Simulation summary

Crystal & System & Functional & Remark & Result \\
\hline
antiparallel bilayer of MoS2 in AbA CbC stacking & bottom-up stacking notation, uppercase anions & rev-vdW-DF2 with spin-orbit coupling & not checked against measurements & vacuum-aligned VBM at Γ (upper-side vacuum) -5.743 eV; contribution of layer 1 from the bottom to the valence band maximum 50 %; contribution of layer 2 from the bottom to the valence band maximum 50 %; conduction band minimum at 0.53 of the way along Γ–K relative to the top vacuum level -4.424 eV; layer-resolved CBM weight (layer 1, numbered bottom to top) 50 %; layer-resolved CBM weight (layer 2, numbered bottom to top) 50 % \\
the gas-phase dissociation IrH(PF3)⁻ → IrH⁻ + PF3 & - & ωB97M-V//ωB97X-D3(BJ) & not checked against measurements; includes a large, rough spin-orbit shift & ΔE of dissociation at 0 K 3.21 eV \\